Relaxed structures from a DFT study of Si at the Σ3 (110) twist grain boundary in bcc W

They can include metastable forms and reference structures, such as a clean host or a free molecule. Learned potentials proposed many of the starting structures, and made any amorphous part.

A periodic cell (SiW155), relaxed in r2SCAN with the first 24 atoms held:
156
Lattice="7.7624 5.4888 0 -7.7624 5.4888 0 3.8812 0 29.2921" pbc="T T T"
W -5.166 3.671 -0.001
W 2.597 3.671 -0.001
W -2.597 4.562 -0.001
W 5.166 4.562 -0.001
W -5.166 6.416 -0.001
W 2.597 6.415 -0.001
W -2.597 7.307 -0.001
W 5.166 7.307 -0.001
W 2.596 1.818 26.904
W 5.167 3.67 26.904
W 2.596 4.563 26.904
W -2.595 6.415 26.904
W 5.167 6.415 26.904
W 2.596 7.307 26.904
W 5.167 9.159 26.904
W 2.596 10.052 26.904
W 0 2.744 26.976
W 0 5.489 26.976
W 7.762 5.489 26.976
W 0 8.233 26.976
W 3.881 2.744 29.216
W -3.881 5.489 29.216
W 3.881 5.489 29.216
W 3.881 8.233 29.216
W 1.288 1.83 2.208
W 3.879 2.746 2.226
W -1.293 3.661 2.209
W 1.289 4.575 2.209
W -3.883 5.49 2.226
W 3.879 5.49 2.226
W -1.293 6.405 2.209
W 6.469 6.406 2.209
W 1.289 7.319 2.209
W 3.879 8.235 2.226
W -1.292 9.15 2.209
W 1.288 10.063 2.209
W -0.004 2.747 4.445
W -0.004 5.491 4.445
W 7.759 5.491 4.445
W -0.004 8.236 4.446
W 2.582 3.664 4.451
W -2.589 4.574 4.451
W 5.173 4.574 4.452
W -5.181 6.408 4.451
W 2.582 6.408 4.451
W -2.589 7.319 4.451
W 5.173 7.318 4.452
W 2.582 9.152 4.451
W 1.286 1.835 6.692
W 3.876 2.748 6.691
W -1.297 3.66 6.693
W 1.286 4.58 6.692
W -3.886 5.491 6.692
W 3.876 5.492 6.694
W -1.297 6.405 6.693
W 6.465 6.405 6.693
W 1.287 7.324 6.693
W 3.876 8.235 6.693
W -1.298 9.149 6.692
W 1.286 10.068 6.691
W -0.007 2.75 8.937
W 2.578 3.668 8.934
W -2.593 4.575 8.934
W 5.168 4.578 8.933
W -0.006 5.495 8.94
W 7.753 5.492 8.937
W -5.183 6.411 8.929
W 2.577 6.41 8.938
W -2.591 7.322 8.931
W 5.168 7.32 8.936
W -0.006 8.236 8.941
W 2.578 9.153 8.933
W 1.283 1.834 11.165
W 3.877 2.749 11.152
W -1.298 3.668 11.175
W 6.465 3.665 11.18
W 1.281 4.582 11.182
W -3.887 5.494 11.15
W 3.861 5.495 11.173
W -1.295 6.409 11.177
W 6.46 6.411 11.173
W 1.286 7.322 11.185
W 3.864 8.23 11.168
W 1.282 10.07 11.166
W 2.594 0.937 13.372
W 2.596 3.672 13.368
W -2.603 4.565 13.378
W 5.151 4.577 13.385
W 7.758 5.499 13.446
W -2.604 7.31 13.375
W 5.15 7.313 13.375
W 2.59 9.181 13.373
W -0.005 2.751 13.452
W -0.012 5.495 13.475
W 2.548 6.427 13.472
W -0.018 8.253 13.452
W 3.88 2.743 15.682
W -3.879 5.488 15.677
W 3.892 5.494 15.683
W 3.885 8.234 15.699
W 1.293 9.142 15.749
W 1.288 0.921 15.753
W 1.288 3.666 15.761
W -1.257 4.574 15.762
W 6.488 4.556 15.759
Si 1.243 6.403 15.838
W -1.285 7.306 15.758
W 6.483 7.307 15.752
W 2.586 4.587 17.937
W 0.023 8.207 17.949
W 2.597 1.823 17.96
W 0.009 2.736 17.977
W -2.583 3.659 17.965
W 5.177 3.656 17.964
W 0.001 5.479 17.996
W 7.767 5.487 17.977
W -2.587 6.403 17.96
W 5.182 6.4 17.964
W 2.606 7.314 17.969
W 2.594 10.06 17.957
W 3.88 2.749 20.189
W 1.3 3.653 20.208
W -1.293 4.568 20.206
W 6.479 4.559 20.194
W -3.877 5.485 20.198
W 3.888 5.482 20.203
W 1.302 6.401 20.207
W 9.063 6.401 20.203
W -1.292 7.316 20.207
W 6.471 7.312 20.202
W 3.887 8.232 20.197
W 1.298 9.147 20.202
W 2.592 1.825 22.447
W 5.179 3.659 22.447
W 2.591 4.57 22.448
W -2.582 6.404 22.441
W 5.179 6.403 22.441
W 2.59 7.314 22.446
W 2.591 10.057 22.445
W 0.004 2.743 22.451
W 0.004 5.487 22.453
W 7.766 5.487 22.451
W 0.004 8.231 22.452
W 5.179 9.147 22.45
W 3.884 2.741 24.673
W 1.292 3.657 24.691
W -1.29 4.572 24.69
W 6.473 4.573 24.689
W -3.88 5.488 24.677
W 3.883 5.487 24.675
W 1.292 6.402 24.69
W 9.054 6.402 24.69
W -1.289 7.316 24.69
W 6.474 7.316 24.693
W 3.883 8.231 24.675
W 1.292 9.146 24.69

A periodic cell (SiW155), relaxed in r2SCAN with the first 24 atoms held:
156
Lattice="7.7624 5.4888 0 -7.7624 5.4888 0 3.8812 0 29.2921" pbc="T T T"
W -5.166 3.671 -0.001
W 2.597 3.671 -0.001
W -2.597 4.562 -0.001
W 5.166 4.562 -0.001
W -5.166 6.416 -0.001
W 2.597 6.415 -0.001
W -2.597 7.307 -0.001
W 5.166 7.307 -0.001
W 2.596 1.818 26.904
W 5.167 3.67 26.904
W 2.596 4.563 26.904
W -2.595 6.415 26.904
W 5.167 6.415 26.904
W 2.596 7.307 26.904
W 5.167 9.159 26.904
W 2.596 10.052 26.904
W 0 2.744 26.976
W 0 5.489 26.976
W 7.762 5.489 26.976
W 0 8.233 26.976
W 3.881 2.744 29.216
W -3.881 5.489 29.216
W 3.881 5.489 29.216
W 3.881 8.233 29.216
W 1.293 1.83 2.209
W 3.883 2.745 2.225
W -1.289 3.661 2.209
W 1.293 4.574 2.209
W -3.879 5.49 2.227
W 3.883 5.49 2.227
W -1.289 6.406 2.209
W 6.473 6.405 2.208
W 1.293 7.319 2.21
W 3.883 8.236 2.224
W -1.288 9.15 2.209
W 1.293 10.063 2.209
W 0.003 2.745 4.444
W 0.004 5.491 4.446
W 7.768 5.492 4.447
W 2.59 6.41 4.449
W 0.004 8.235 4.446
W 2.589 3.664 4.453
W -2.582 4.574 4.452
W 5.181 4.574 4.451
W -5.173 6.409 4.451
W -2.581 7.319 4.452
W 5.182 7.319 4.453
W 2.589 9.152 4.453
W 1.299 1.834 6.697
W 3.887 2.748 6.691
W -1.285 3.663 6.694
W 1.298 4.58 6.688
W -3.874 5.492 6.693
W 3.887 5.491 6.694
W -1.287 6.405 6.692
W 6.477 6.406 6.693
W 1.297 7.324 6.696
W 3.886 8.237 6.693
W -1.285 9.15 6.692
W 1.297 10.069 6.691
W 0.008 2.749 8.937
W 2.591 3.667 8.93
W -2.578 4.575 8.932
W 5.185 4.58 8.928
W 0.009 5.492 8.939
W 7.764 5.487 8.947
W -5.172 6.409 8.929
W 2.592 6.412 8.933
W -2.574 7.322 8.929
W 5.185 7.323 8.933
W 0.01 8.241 8.932
W 2.599 9.165 8.943
W 3.885 2.757 11.138
W 1.297 1.831 11.174
W 6.471 3.649 11.198
W -1.284 3.663 11.177
W 1.301 4.575 11.168
W -3.854 5.517 11.185
W 3.893 5.5 11.158
W -1.272 6.41 11.163
W 6.48 6.412 11.173
W 1.304 7.324 11.171
W 3.889 8.237 11.157
W 1.299 10.067 11.169
Si -2.634 7.322 13.29
W 2.604 0.93 13.372
W 2.626 3.663 13.37
W -2.584 4.582 13.382
W 5.17 4.568 13.371
W 0.008 5.488 13.435
W 2.607 6.419 13.381
W 5.173 7.314 13.382
W 2.611 9.169 13.374
W 0.005 2.744 13.456
W 7.766 5.491 13.453
W 0.01 8.226 13.45
W 3.871 2.737 15.656
W -3.9 5.467 15.684
W 3.877 5.482 15.683
W -1.333 7.294 15.659
W 3.878 8.221 15.69
W 1.271 9.141 15.746
W 1.281 0.92 15.754
W 1.28 3.666 15.754
W -1.29 4.539 15.757
W 6.478 4.562 15.763
W 1.272 6.406 15.758
W 6.476 7.295 15.761
W -2.593 6.398 17.948
W 2.589 1.825 17.956
W -0.003 2.739 17.984
W -2.596 3.65 17.968
W 5.164 3.651 17.952
W 2.586 4.565 17.958
W -0.016 5.492 17.965
W 7.762 5.484 17.981
W 5.166 6.397 17.969
W 2.581 7.311 17.961
W -0.018 8.227 17.96
W 2.586 10.057 17.953
W 3.876 2.738 20.196
W 1.288 3.657 20.202
W -1.3 4.57 20.203
W 6.462 4.565 20.202
W -3.885 5.486 20.194
W 3.875 5.483 20.199
W 1.287 6.402 20.2
W 9.053 6.398 20.204
W -1.301 7.312 20.198
W 6.463 7.31 20.207
W 3.874 8.23 20.199
W 1.287 9.143 20.204
W 2.584 1.825 22.446
W 5.172 3.658 22.446
W 2.583 4.569 22.448
W -2.59 6.403 22.446
W 5.172 6.402 22.447
W 2.583 7.313 22.447
W 5.172 9.147 22.447
W 2.583 10.058 22.447
W -0.002 2.742 22.453
W -0.004 5.487 22.452
W 7.759 5.485 22.454
W -0.003 8.23 22.451
W 3.879 2.743 24.675
W 1.288 3.657 24.691
W -1.292 4.572 24.691
W 6.47 4.572 24.691
W -3.883 5.487 24.675
W 3.879 5.487 24.675
W 1.288 6.402 24.691
W 9.051 6.401 24.692
W -1.293 7.316 24.69
W 6.47 7.317 24.692
W 3.879 8.231 24.675
W 1.288 9.145 24.691

A periodic cell (SiW155), relaxed in r2SCAN with the first 24 atoms held:
156
Lattice="7.7624 5.4888 0 -7.7624 5.4888 0 3.8812 0 29.2921" pbc="T T T"
W -5.166 3.671 -0.001
W 2.597 3.671 -0.001
W -2.597 4.562 -0.001
W 5.166 4.562 -0.001
W -5.166 6.416 -0.001
W 2.597 6.415 -0.001
W -2.597 7.307 -0.001
W 5.166 7.307 -0.001
W 2.596 1.818 26.904
W 5.167 3.67 26.904
W 2.596 4.563 26.904
W -2.595 6.415 26.904
W 5.167 6.415 26.904
W 2.596 7.307 26.904
W 5.167 9.159 26.904
W 2.596 10.052 26.904
W 0 2.744 26.976
W 0 5.489 26.976
W 7.762 5.489 26.976
W 0 8.233 26.976
W 3.881 2.744 29.216
W -3.881 5.489 29.216
W 3.881 5.489 29.216
W 3.881 8.233 29.216
W 1.29 1.831 2.209
W 3.881 2.746 2.226
W -1.291 3.662 2.209
W 1.29 4.575 2.209
W -3.882 5.49 2.225
W 3.881 5.49 2.225
W -1.291 6.406 2.209
W 6.471 6.407 2.208
W 1.291 7.32 2.209
W 3.881 8.235 2.226
W -1.291 9.151 2.208
W 1.29 10.064 2.208
W -0.001 2.748 4.444
W 5.177 4.576 4.45
W 0 5.491 4.445
W 7.762 5.492 4.445
W -5.178 6.408 4.45
W 0 8.236 4.444
W 2.586 3.664 4.451
W -2.586 4.575 4.45
W 2.585 6.409 4.45
W -2.586 7.32 4.451
W 5.176 7.319 4.451
W 2.586 9.154 4.451
W 1.293 1.837 6.691
W 3.881 2.749 6.689
W -1.292 3.662 6.69
W 1.291 4.581 6.691
W -3.881 5.494 6.693
W 3.88 5.493 6.693
W -1.292 6.406 6.692
W 6.47 6.407 6.691
W 1.291 7.325 6.69
W 3.881 8.238 6.69
W -1.294 9.15 6.691
W 1.291 10.069 6.691
W 0.001 2.75 8.934
W 2.584 3.668 8.931
W -2.587 4.577 8.927
W 5.176 4.578 8.931
W -0.001 5.495 8.934
W 7.762 5.495 8.933
W -5.177 6.412 8.931
W 2.585 6.413 8.927
W -2.586 7.323 8.931
W 5.18 7.327 8.934
W -0.003 8.241 8.934
W 2.581 9.153 8.934
W -3.882 5.498 11.149
W 3.881 5.497 11.149
W 3.881 8.242 11.149
W 1.287 1.834 11.171
W 3.88 2.753 11.156
W -1.283 3.676 11.176
W 6.474 3.67 11.17
W 1.287 4.587 11.176
W -1.288 6.405 11.176
W 6.469 6.408 11.167
W 1.281 7.317 11.176
W 1.292 10.073 11.167
W 2.598 0.932 13.376
W 0.005 2.749 13.445
W 2.583 3.687 13.381
W -2.591 4.572 13.362
W 5.163 4.577 13.376
Si 0 5.493 13.449
W 7.763 5.494 13.447
W 2.592 6.427 13.361
W -2.586 7.315 13.38
W 5.162 7.314 13.371
W -0.005 8.238 13.444
W 2.601 9.173 13.37
W 3.881 2.74 15.692
W -1.264 4.579 15.722
W -3.881 5.488 15.681
W 3.88 5.48 15.682
W 1.264 6.379 15.721
W 3.881 8.229 15.684
W 1.286 0.911 15.756
W 1.289 3.655 15.756
W 6.476 4.559 15.756
W -1.29 7.301 15.753
W 6.479 7.306 15.752
W 1.282 9.141 15.751
W 2.588 1.825 17.962
W -0.003 2.741 17.975
W -2.59 3.656 17.954
W 5.174 3.651 17.961
W 2.591 4.571 17.961
W 0 5.482 17.986
W 7.762 5.482 17.98
W -2.59 6.395 17.961
W 5.171 6.398 17.96
W 2.59 7.31 17.953
W 0.003 8.223 17.974
W 2.591 10.056 17.959
W 3.881 2.739 20.198
W 1.294 3.655 20.207
W -1.295 4.567 20.202
W 6.468 4.565 20.204
W -3.882 5.482 20.197
W 3.88 5.485 20.197
W 1.294 6.4 20.202
W 9.055 6.401 20.204
W -1.295 7.312 20.207
W 6.466 7.312 20.204
W 3.88 8.228 20.2
W 1.295 9.143 20.203
W 2.587 1.824 22.448
W 5.175 3.659 22.448
W 2.587 4.57 22.448
W -2.586 6.402 22.447
W 5.176 6.402 22.448
W 2.587 7.313 22.446
W 5.175 9.147 22.446
W 2.586 10.059 22.448
W 0 2.741 22.453
W 0 5.486 22.454
W 7.763 5.485 22.453
W 0 8.229 22.453
W 3.881 2.742 24.675
W 1.29 3.657 24.692
W -1.291 4.572 24.692
W 6.472 4.572 24.692
W -3.881 5.486 24.675
W 3.881 5.487 24.675
W 1.29 6.401 24.692
W 9.052 6.401 24.693
W -1.291 7.317 24.691
W 6.472 7.317 24.691
W 3.881 8.231 24.675
W 1.29 9.145 24.692

A periodic cell (SiW155), relaxed in r2SCAN with the first 24 atoms held:
156
Lattice="7.7624 5.4888 0 -7.7624 5.4888 0 3.8812 0 29.2921" pbc="T T T"
W -5.166 3.671 -0.001
W 2.597 3.671 -0.001
W -2.597 4.562 -0.001
W 5.166 4.562 -0.001
W -5.166 6.416 -0.001
W 2.597 6.415 -0.001
W -2.597 7.307 -0.001
W 5.166 7.307 -0.001
W 2.596 1.818 26.904
W 5.167 3.67 26.904
W 2.596 4.563 26.904
W -2.595 6.415 26.904
W 5.167 6.415 26.904
W 2.596 7.307 26.904
W 5.167 9.159 26.904
W 2.596 10.052 26.904
W 0 2.744 26.976
W 0 5.489 26.976
W 7.762 5.489 26.976
W 0 8.233 26.976
W 3.881 2.744 29.216
W -3.881 5.489 29.216
W 3.881 5.489 29.216
W 3.881 8.233 29.216
W 1.291 1.831 2.208
W 3.881 2.746 2.225
W -1.291 3.662 2.208
W 1.29 4.575 2.209
W -3.881 5.491 2.225
W 3.881 5.49 2.225
W -1.291 6.406 2.208
W 6.471 6.406 2.209
W 1.291 7.32 2.209
W 3.881 8.235 2.225
W -1.291 9.151 2.208
W 1.29 10.064 2.209
W 0 2.747 4.445
W 5.177 4.575 4.45
W 0 5.491 4.444
W 7.763 5.492 4.444
W 2.586 6.409 4.45
W 0 8.236 4.445
W 2.585 3.665 4.45
W -2.585 4.575 4.45
W -5.176 6.409 4.45
W -2.585 7.319 4.45
W 5.177 7.319 4.45
W 2.586 9.153 4.45
W 1.291 1.836 6.692
W 3.882 2.748 6.69
W -1.291 3.661 6.692
W 1.293 4.581 6.69
W -3.881 5.494 6.691
W 3.881 5.493 6.692
W -1.292 6.405 6.691
W 6.47 6.406 6.691
W 1.291 7.324 6.69
W 3.881 8.238 6.691
W -1.291 9.151 6.691
W 1.292 10.07 6.691
W 0 2.75 8.935
W 2.584 3.666 8.932
W -2.586 4.578 8.933
W 5.176 4.576 8.931
W 0 5.493 8.938
W 7.763 5.496 8.938
W -5.176 6.412 8.933
W 2.587 6.414 8.931
W -2.585 7.323 8.928
W 5.179 7.323 8.932
W 0 8.239 8.936
W 2.586 9.155 8.929
W -3.881 5.497 11.147
W 1.292 1.832 11.18
W 3.878 2.749 11.158
W -1.291 3.67 11.18
W 6.47 3.666 11.171
W 1.291 4.58 11.173
W 3.882 5.497 11.153
W -1.291 6.408 11.171
W 6.472 6.412 11.173
W 1.293 7.326 11.171
W 3.884 8.245 11.16
W 1.292 10.072 11.172
W 2.62 0.91 13.409
W 0.001 2.749 13.447
W 2.598 3.672 13.38
W -2.618 4.6 13.41
W 5.167 4.579 13.376
W 2.596 6.419 13.376
W -2.591 7.324 13.374
W 5.165 7.324 13.382
W 0.001 8.238 13.441
W 2.592 9.164 13.378
W -0.001 5.497 13.45
W 7.765 5.49 13.45
W 3.883 2.74 15.687
Si -3.881 5.486 15.68
W 3.881 5.485 15.689
W 3.877 8.23 15.688
W 1.287 0.918 15.768
W 1.28 3.664 15.762
W -1.288 4.55 15.769
W 6.478 4.557 15.754
W 1.282 6.402 15.755
W -1.3 7.292 15.75
W 6.481 7.294 15.762
W 1.295 9.154 15.752
W 2.598 1.814 17.957
W -0.001 2.737 17.986
W -2.599 3.662 17.958
W 5.169 3.654 17.962
W 2.587 4.571 17.966
W -0.001 5.483 17.985
W 7.761 5.481 17.985
W -2.595 6.392 17.957
W 5.174 6.394 17.966
W 2.592 7.311 17.963
W -0.002 8.226 17.977
W 2.593 10.062 17.957
W 3.882 2.741 20.2
W 1.297 3.651 20.202
W -1.295 4.566 20.208
W 6.468 4.567 20.204
W -3.883 5.483 20.2
W 3.88 5.483 20.201
W 1.293 6.4 20.203
W 9.055 6.4 20.208
W -1.296 7.311 20.206
W 6.463 7.315 20.202
W 3.879 8.226 20.2
W 1.294 9.144 20.205
W 2.587 1.824 22.449
W 5.176 3.657 22.447
W 2.586 4.569 22.446
W -2.587 6.402 22.446
W 5.175 6.402 22.446
W 2.585 7.314 22.447
W 5.175 9.147 22.449
W 2.587 10.058 22.447
W 0 2.741 22.453
W -0.001 5.486 22.451
W 7.763 5.485 22.451
W 0 8.23 22.455
W 3.88 2.742 24.675
W 1.29 3.657 24.691
W -1.291 4.572 24.691
W 6.471 4.572 24.692
W -3.881 5.486 24.676
W 3.881 5.486 24.675
W 1.291 6.401 24.692
W 9.052 6.401 24.692
W -1.291 7.316 24.691
W 6.472 7.316 24.69
W 3.881 8.231 24.675
W 1.289 9.145 24.691

A periodic cell (SiW155), relaxed in r2SCAN with the first 24 atoms held:
156
Lattice="7.7624 5.4888 0 -7.7624 5.4888 0 3.8812 0 29.2921" pbc="T T T"
W -5.166 3.671 -0.001
W 2.597 3.671 -0.001
W -2.597 4.562 -0.001
W 5.166 4.562 -0.001
W -5.166 6.416 -0.001
W 2.597 6.415 -0.001
W -2.597 7.307 -0.001
W 5.166 7.307 -0.001
W 2.596 1.818 26.904
W 5.167 3.67 26.904
W 2.596 4.563 26.904
W -2.595 6.415 26.904
W 5.167 6.415 26.904
W 2.596 7.307 26.904
W 5.167 9.159 26.904
W 2.596 10.052 26.904
W 0 2.744 26.976
W 0 5.489 26.976
W 7.762 5.489 26.976
W 0 8.233 26.976
W 3.881 2.744 29.216
W -3.881 5.489 29.216
W 3.881 5.489 29.216
W 3.881 8.233 29.216
W 1.291 1.831 2.209
W 3.881 2.745 2.226
W -1.29 3.662 2.208
W 1.291 4.575 2.209
W -3.881 5.49 2.225
W 3.881 5.49 2.225
W -1.29 6.406 2.208
W 6.472 6.406 2.208
W 1.291 7.32 2.209
W 3.881 8.235 2.225
W -1.291 9.151 2.208
W 1.291 10.064 2.209
W 0 2.747 4.444
W 5.177 4.575 4.45
W 0 5.492 4.445
W 7.763 5.491 4.444
W 0 8.236 4.444
W 2.586 3.664 4.45
W -2.585 4.575 4.45
W -5.176 6.409 4.45
W 2.586 6.409 4.45
W -2.585 7.319 4.45
W 5.177 7.319 4.45
W 2.586 9.153 4.45
W 1.292 1.836 6.69
W 3.882 2.749 6.691
W -1.292 3.662 6.692
W 1.292 4.58 6.691
W -3.881 5.494 6.691
W 3.881 5.493 6.691
W -1.292 6.406 6.691
W 6.471 6.406 6.691
W 1.292 7.325 6.69
W 3.881 8.238 6.691
W -1.291 9.15 6.691
W 1.292 10.069 6.69
W 0 2.75 8.938
W 2.586 3.667 8.931
W -2.585 4.578 8.931
W 5.177 4.577 8.93
W 0 5.494 8.938
W 7.763 5.495 8.937
W -5.176 6.412 8.932
W 2.585 6.411 8.93
W -2.585 7.322 8.932
W 5.177 7.322 8.93
W 0 8.239 8.937
W 2.586 9.156 8.931
W 1.291 1.836 11.176
W 3.882 2.752 11.159
W -1.29 3.666 11.173
W 6.472 3.666 11.173
W 1.292 4.579 11.173
W -3.881 5.498 11.159
W 3.882 5.496 11.154
W -1.291 6.409 11.173
W 6.471 6.41 11.171
W 1.29 7.324 11.173
W 3.882 8.242 11.154
W 1.291 10.069 11.172
W 2.593 0.937 13.387
W 2.598 3.683 13.384
W -2.606 4.576 13.386
W 5.168 4.569 13.381
W 2.603 6.425 13.376
W -2.597 7.318 13.386
W 5.168 7.316 13.379
W 2.597 9.168 13.381
W 0.002 2.75 13.455
W 0.002 5.485 13.464
W 7.766 5.496 13.458
W 0.004 8.234 13.457
W 3.877 2.743 15.691
W -3.877 5.489 15.715
W 3.883 5.479 15.69
W 3.888 8.224 15.689
W 1.292 0.912 15.773
W 1.296 3.634 15.792
W -1.28 4.548 15.758
W 6.479 4.548 15.761
W 1.288 6.401 15.763
W -1.284 7.298 15.766
W 6.484 7.29 15.764
W 1.289 9.151 15.767
Si 2.593 1.826 17.971
W -0.012 2.735 17.994
W 5.156 3.643 17.973
W -2.587 3.651 17.97
W 2.592 4.572 17.975
W 0 5.484 17.986
W 7.777 5.487 17.989
W -2.581 6.392 17.97
W 5.17 6.396 17.967
W 2.594 7.312 17.971
W 0.002 8.224 17.987
W 2.591 10.053 17.975
W 3.886 2.738 20.213
W 1.302 3.641 20.188
W -1.296 4.567 20.214
W 6.467 4.566 20.209
W -3.892 5.497 20.182
W 3.879 5.485 20.202
W 1.291 6.402 20.209
W 9.05 6.4 20.222
W -1.296 7.31 20.209
W 6.466 7.31 20.211
W 3.884 8.223 20.203
W 1.296 9.142 20.206
W 2.586 1.825 22.448
W 5.175 3.658 22.442
W 2.586 4.57 22.449
W 0.003 5.479 22.447
W 7.762 5.484 22.449
W 5.177 6.4 22.447
W 2.587 7.313 22.448
W 5.171 9.152 22.442
W -0.003 2.744 22.459
W -2.586 6.4 22.451
W -0.001 8.231 22.452
W 2.587 10.055 22.451
W 3.88 2.741 24.673
W 1.29 3.657 24.692
W -1.291 4.572 24.692
W 6.471 4.571 24.694
W -3.882 5.486 24.675
W 3.881 5.485 24.672
W 1.289 6.402 24.691
W 9.053 6.401 24.69
W -1.292 7.317 24.686
W 6.472 7.316 24.687
W 3.881 8.229 24.674
W 1.288 9.147 24.69

A periodic cell (SiW155), relaxed in r2SCAN with the first 24 atoms held:
156
Lattice="7.7624 5.4888 0 -7.7624 5.4888 0 3.8812 0 29.2921" pbc="T T T"
W -5.166 3.671 -0.001
W 2.597 3.671 -0.001
W -2.597 4.562 -0.001
W 5.166 4.562 -0.001
W -5.166 6.416 -0.001
W 2.597 6.415 -0.001
W -2.597 7.307 -0.001
W 5.166 7.307 -0.001
W 2.596 1.818 26.904
W 5.167 3.67 26.904
W 2.596 4.563 26.904
W -2.595 6.415 26.904
W 5.167 6.415 26.904
W 2.596 7.307 26.904
W 5.167 9.159 26.904
W 2.596 10.052 26.904
W 0 2.744 26.976
W 0 5.489 26.976
W 7.762 5.489 26.976
W 0 8.233 26.976
W 3.881 2.744 29.216
W -3.881 5.489 29.216
W 3.881 5.489 29.216
W 3.881 8.233 29.216
W 1.29 1.829 2.207
W 3.88 2.746 2.227
W -1.291 3.662 2.208
W 1.291 4.574 2.209
W -3.882 5.491 2.225
W 3.882 5.492 2.223
W -1.291 6.406 2.209
W 6.471 6.406 2.21
W 1.29 7.319 2.209
W 3.88 8.234 2.227
W -1.291 9.15 2.209
W 1.291 10.064 2.21
W 0.001 2.748 4.446
W 2.586 3.664 4.446
W 0 5.492 4.447
W 7.762 5.491 4.446
W 0 8.236 4.445
W 2.585 9.152 4.45
W -2.586 4.574 4.45
W 5.176 4.573 4.452
W -5.176 6.409 4.454
W 2.584 6.408 4.454
W -2.585 7.318 4.451
W 5.176 7.319 4.451
W 1.293 1.838 6.69
W 3.882 2.75 6.694
W -1.294 3.659 6.688
W 1.29 4.579 6.694
W -3.884 5.489 6.685
W 3.88 5.492 6.691
W -1.292 6.405 6.69
W 6.47 6.406 6.689
W 1.293 7.327 6.686
W 3.885 8.243 6.697
W -1.292 9.152 6.687
W 1.287 10.063 6.697
W -0.002 2.748 8.932
W 2.586 3.668 8.927
W -2.576 4.592 8.948
W 5.179 4.58 8.929
W 0.006 5.495 8.921
W 7.765 5.498 8.932
W -5.178 6.412 8.926
W 2.584 6.413 8.927
W -2.593 7.32 8.914
W 5.175 7.319 8.926
W 2.585 9.156 8.923
W -0.011 8.224 8.955
W 3.894 2.747 11.144
W -3.89 5.498 11.14
W 3.884 5.499 11.148
W 3.882 8.238 11.148
W 1.288 1.836 11.166
W -1.289 3.661 11.157
W 6.472 3.67 11.159
W 1.277 4.589 11.16
Si -1.29 6.407 11.16
W 6.475 6.411 11.163
W 1.297 7.329 11.164
W 1.295 10.071 11.166
W -2.585 4.6 13.341
W 2.604 0.943 13.367
W 0.002 2.753 13.443
W 2.598 3.685 13.371
W 5.169 4.569 13.365
W -0.005 5.49 13.441
W 7.769 5.497 13.443
W 2.598 6.425 13.365
W -2.591 7.319 13.36
W 5.169 7.318 13.368
W 0.005 8.232 13.419
W 2.603 9.174 13.373
W 3.885 2.737 15.675
W -1.285 4.552 15.747
W -3.88 5.483 15.678
W 3.885 5.487 15.675
W 1.284 6.404 15.744
W -1.289 7.298 15.744
W 3.883 8.236 15.668
W 1.275 9.146 15.745
W 1.288 0.917 15.752
W 1.287 3.664 15.751
W 6.476 4.556 15.75
W 6.482 7.298 15.755
W 2.59 1.826 17.962
W 0 2.738 17.98
W -2.59 3.654 17.961
W 5.171 3.654 17.961
W 2.591 4.569 17.96
W 0 5.482 17.975
W 7.763 5.481 17.979
W -2.591 6.398 17.957
W 5.171 6.399 17.96
W 2.59 7.315 17.959
W -0.001 8.225 17.974
W 2.592 10.058 17.959
W 3.881 2.739 20.199
W 1.294 3.656 20.205
W -1.295 4.567 20.204
W 6.468 4.567 20.204
W -3.882 5.484 20.198
W 3.881 5.483 20.199
W 1.294 6.401 20.203
W 9.057 6.4 20.205
W -1.295 7.311 20.203
W 6.467 7.312 20.205
W 3.88 8.229 20.198
W 1.294 9.144 20.204
W 2.587 1.825 22.448
W 5.176 3.658 22.448
W 2.587 4.569 22.448
W -2.587 6.402 22.448
W 5.176 6.402 22.448
W 2.587 7.313 22.448
W 5.176 9.147 22.447
W 2.587 10.058 22.448
W 0 2.741 22.454
W 0 5.485 22.454
W 7.762 5.485 22.453
W 0 8.23 22.453
W 3.882 2.742 24.675
W 1.29 3.656 24.692
W -1.291 4.572 24.692
W 6.472 4.572 24.692
W -3.882 5.486 24.676
W 3.881 5.487 24.675
W 1.29 6.401 24.692
W 9.053 6.402 24.692
W -1.291 7.316 24.692
W 6.472 7.316 24.692
W 3.881 8.231 24.675
W 1.29 9.146 24.692
